Calculated properties

We ran r2SCAN+SOC on holes in the valence band of ZnBeTe₂ in P4̄m2 and found that its S at carrier concentration 1e+18 cm⁻³ and T = 300 K is 374 μV K⁻¹, its S at carrier concentration 1e+19 cm⁻³ and T = 300 K is 203 μV K⁻¹, its S at carrier concentration 1e+20 cm⁻³ and T = 300 K is 98 μV K⁻¹ and its S at carrier concentration 1e+21 cm⁻³ and T = 300 K is 29 μV K⁻¹.
When holes in the valence band of ordered BaSe₀.₇₅S₀.₂₅ in R3̄m is calculated with r2SCAN+SOC, the S at carrier concentration 1e+18 cm⁻³ and T = 300 K is 538 μV K⁻¹, the S at carrier concentration 1e+19 cm⁻³ and T = 300 K is 343 μV K⁻¹, the S at carrier concentration 1e+20 cm⁻³ and T = 300 K is 167 μV K⁻¹ and the S at carrier concentration 1e+21 cm⁻³ and T = 300 K is 82 μV K⁻¹.
We ran r2SCAN+SOC on holes in the valence band of α-BaSn(PO₄)₂ and found that its S at carrier concentration 1e+18 cm⁻³ and T = 300 K is 678 μV K⁻¹, its S at carrier concentration 1e+19 cm⁻³ and T = 300 K is 480 μV K⁻¹, its S at carrier concentration 1e+20 cm⁻³ and T = 300 K is 287 μV K⁻¹ and its S at carrier concentration 1e+21 cm⁻³ and T = 300 K is 116 μV K⁻¹.
When electrons in Sr2MgBi2 in Cmc21 is calculated with HSE06+SOC, the S at carrier concentration 1e+18 cm⁻³ and T = 300 K is -198 μV K⁻¹, the S at carrier concentration 1e+19 cm⁻³ and T = 300 K is -125 μV K⁻¹ and the S at carrier concentration 1e+20 cm⁻³ and T = 300 K is -51 μV K⁻¹.
When holes in the valence band of K₃NaW₂O₈ in C2/c is calculated with r2SCAN+SOC (remark: The holes are so heavy that they may hop rather than move in bands, which the calculation assumes), the S at carrier concentration 1e+18 cm⁻³ and T = 300 K is 828 μV K⁻¹, the S at carrier concentration 1e+19 cm⁻³ and T = 300 K is 629 μV K⁻¹, the S at carrier concentration 1e+20 cm⁻³ and T = 300 K is 431 μV K⁻¹ and the S at carrier concentration 1e+21 cm⁻³ and T = 300 K is 231 μV K⁻¹.
When electrons as charge carriers in Mg₃Ta₆O₁₁ in P3̄m1 is calculated with r2SCAN+SOC (remark: The undoped crystal's own electrons and holes change the coefficient by 10 μV/K or more up to 10¹⁹ per cm³ at 600 K and up to 10²⁰ at 900 K, and the second set's often at heavier doping and lower temperature too. Those values hang on the gap, and on giving electrons and holes the same relaxation time. r2SCAN usually makes a gap too narrow. HSE06 gives these bands a gap of 1.17 eV), the S at carrier concentration 1e+18 cm⁻³ and T = 300 K is -644 μV K⁻¹, the S at carrier concentration 1e+19 cm⁻³ and T = 300 K is -447 μV K⁻¹, the S at carrier concentration 1e+20 cm⁻³ and T = 300 K is -252 μV K⁻¹ and the S at carrier concentration 1e+21 cm⁻³ and T = 300 K is -76 μV K⁻¹.
We ran HSE06+SOC on electrons as charge carriers in La₆UO₁₂ in R3̄ (remark: The electrons are so heavy that they may hop rather than move in bands, which the calculation assumes) and found that its S at carrier concentration 1e+18 cm⁻³ and T = 300 K is -743 μV K⁻¹, its S at carrier concentration 1e+19 cm⁻³ and T = 300 K is -544 μV K⁻¹, its S at carrier concentration 1e+20 cm⁻³ and T = 300 K is -345 μV K⁻¹ and its S at carrier concentration 1e+21 cm⁻³ and T = 300 K is -134 μV K⁻¹.
We ran r2SCAN+SOC on holes in LiP in P21/c (remark: The undoped crystal's own electrons and holes change the coefficient by 10 μV/K or more up to 10¹⁸ per cm³ at 900 K, and the second set's often at heavier doping and lower temperature too. Those values hang on the gap, and on giving electrons and holes the same relaxation time. r2SCAN usually makes a gap too narrow. HSE06 gives these bands a gap of 1.49 eV) and found that its S at carrier concentration 1e+18 cm⁻³ and T = 300 K is 547 μV K⁻¹, its S at carrier concentration 1e+19 cm⁻³ and T = 300 K is 350 μV K⁻¹, its S at carrier concentration 1e+20 cm⁻³ and T = 300 K is 168 μV K⁻¹ and its S at carrier concentration 1e+21 cm⁻³ and T = 300 K is 54 μV K⁻¹.
When holes in the valence band of TiSnF₆ in C2/c is calculated with r2SCAN+SOC, the S at carrier concentration 1e+18 cm⁻³ and T = 300 K is 632 μV K⁻¹, the S at carrier concentration 1e+19 cm⁻³ and T = 300 K is 434 μV K⁻¹, the S at carrier concentration 1e+20 cm⁻³ and T = 300 K is 245 μV K⁻¹ and the S at carrier concentration 1e+21 cm⁻³ and T = 300 K is 91 μV K⁻¹.
When electrons as charge carriers in Ir₃Ge₇ in Im3̄m is calculated with r2SCAN+SOC (remark: The undoped crystal's own electrons and holes change the coefficient by 10 μV/K or more up to 10²⁰ per cm³ at 300 K, up to 10²¹ at 600 K and up to 10²¹ at 900 K, and the second set's often at heavier doping and lower temperature too. Those values, of which some even have their sign reversed, hang on the overlap, and on giving electrons and holes the same relaxation time. HSE06 gives these bands no gap), the S at carrier concentration 1e+18 cm⁻³ and T = 300 K is 38 μV K⁻¹, the S at carrier concentration 1e+19 cm⁻³ and T = 300 K is 38 μV K⁻¹, the S at carrier concentration 1e+20 cm⁻³ and T = 300 K is 36 μV K⁻¹ and the S at carrier concentration 1e+21 cm⁻³ and T = 300 K is -21 μV K⁻¹.
When electrons in ZnInGaSe2S2 in P1 is calculated with r2SCAN+SOC, the S at carrier concentration 1e+18 cm⁻³ and T = 300 K is -290 μV K⁻¹, the S at carrier concentration 1e+19 cm⁻³ and T = 300 K is -119 μV K⁻¹ and the S at carrier concentration 1e+20 cm⁻³ and T = 300 K is -32 μV K⁻¹.
We ran r2SCAN+SOC on holes in the valence band of half-Heusler LiAlGe (remark: The undoped crystal's own electrons and holes change the coefficient by 10 μV/K or more up to 10¹⁸ per cm³ at 300 K, up to 10¹⁹ at 600 K and up to 10²⁰ at 900 K, and the second set's often at heavier doping and lower temperature too. Those values hang on the gap, and on giving electrons and holes the same relaxation time. r2SCAN usually makes a gap too narrow. HSE06 gives these bands a gap of 0.35 eV) and found that its S at carrier concentration 1e+18 cm⁻³ and T = 300 K is 408 μV K⁻¹, its S at carrier concentration 1e+19 cm⁻³ and T = 300 K is 242 μV K⁻¹, its S at carrier concentration 1e+20 cm⁻³ and T = 300 K is 105 μV K⁻¹ and its S at carrier concentration 1e+21 cm⁻³ and T = 300 K is 30 μV K⁻¹.